{"compound": "PtPdTe4", "space_group": "P21/c", "system": "neutral Pd-on-Pt antisite, 24-atom cell", "method": "HSE06", "theoretical energy gap between occupied and unoccupied states [eV]": 0.037}